Computed values

According to r²SCAN ΔSCF, a Ga atom (with a share of the trapped electrons; neighbours O at 1.84, 1.93 and 2.00 Å; nearest metal Zn at 2.55 Å; 1.54 Å from the defect) at an O vacancy (charge 0; the missing O was bonded to 2 Ga and 2 Zn; nearest metals Ga at 1.5 Å, Zn at 1.8 Å, Zn at 1.9 Å, Ga at 2.4 Å and Zn at 3.5 Å) in amorphous InGaZnO4 (cooled at 3 K/ps) (remark: not checked against measurements; a learned potential made the glass) has a Ga 2p chemical shift in binding energy, referenced to the average of all Ga sites in the defect-free film of -0.31 eV.